Calculations on Fe4Ge6Hf(001) (space group #121) (8.6 Å thick layer) with DFT-HSE06 (remark: doubtful: it includes the strain energy of another functional's geometry) yield a surface energy of 1.99 J/m².
With DD-r²SCANH, we obtain for N substituting for P (site 3 of 4) in Ga2Al5P4As3 (space group R3m) (1 in 16) a computed widest gap near the Fermi level of 1.375 eV and a computed gap between filled and empty levels of 1.375 eV.
Calculations on a (110) film of Pd8ZnIn2 (about 12 Å thick (on the ordered crystal's own axes), with Tl for the outermost In) with DFT-PBEsol yield a density of states within about 0.2 eV of the Fermi level of 0.493 states/eV per atom.
With DFT-HSE06, we obtain for a neutral S vacancy (next to 3 Al and 1 Ga) in a sheet of AlGaS3 (supercell size: 20 atoms) a computed widest gap near the Fermi level of 3.009 eV and a computed gap between filled and empty levels of 3.009 eV.
Calculations on AgCuIr2Ni12 (space group #65) with PBEsol+DMFT yield a largest lasting moment of a d shell in the paramagnet of 0.310 μB, a largest instantaneous moment of a d shell of 1.046 μB and a mass enhancement of the quasiparticles of 1.902.
With DFT-HSE06, we obtain for BrCsHgI2 (space group #11) a formation energy of -1.10 eV per atom.
With SOGGA11, we obtain for ordered HfAs0.5P0.5 (space group #194) a density of states within about 0.4 eV of the Fermi level of 0.271 states/eV per atom.
Calculations on O8SrV3(100) (space group #12) (4.3 Å thick layer) with SOGGA yield an ionization potential of 5.49 eV.